Computed values

Task: estimate the r²SCAN+rVV10 result for tetragonal (P42/nmc) HfO2 with La on 6.25% of the cation sites and Nb on 6.25% of the cation sites (clamped to the polar phase's (001) plane at 0% biaxial strain, in its own lowest orientation, one quasi-random Hf28La2Nb2O64 cell) (remark: not checked against measurements; the tetragonal cell is distorted, and is tetragonal only on average).
Answer: shortest pseudocubic lattice parameter 5.058 angstrom, b<sub>pc</sub> (a<sub>pc</sub> ≤ b<sub>pc</sub> ≤ c<sub>pc</sub>) 5.097 angstrom and longest pseudocubic lattice constant 5.257 angstrom

Task: estimate the PBE0-D3(BJ)//ωB97X-D3(BJ) result for the entrance-channel complex of the gas-phase RhCl(CO)<sub>2</sub> + AlH(CH<sub>3</sub>)<sub>2</sub> → RhH(CO)<sub>2</sub> + Al(CH<sub>3</sub>)<sub>2</sub>Cl exchange reaction (multiplicity: singlet) (remark: not checked against measurements).
Answer: enthalpy relative to the separated reactants at 298 K -167.1 kJ mol⁻¹

Q: What does HISS + transition-state theory with r²SCAN prefactors give for two H trapped at one O vacancy in amorphous Ga–Zn–O with an Ga:Zn cation ratio of 1:2 (average over sites) (remark: a learned potential made the glass; not checked against measurements)?
A: The log10 rate constant (s⁻¹) for the lowest-barrier formation of H<sub>2</sub> from two metal-bound H, q = 0, T = 100 °C is -9.6, the log10 rate constant (s⁻¹) for the lowest-barrier formation of H<sub>2</sub> from two metal-bound H, q = 0, T = 250 °C is -3.1 and the log10 rate constant (s⁻¹) for the lowest-barrier formation of H<sub>2</sub> from two metal-bound H, q = 0, T = 400 °C is 0.5.

Task: estimate the r²SCAN+rVV10//rev-vdW-DF2 result for NHN* dissociation into NH* and N* on the N/Ti-terminated TiN(100) surface (remark: not checked against measurements).
Answer: Δ<sub>r</sub>E for separately adsorbed species 0.43 eV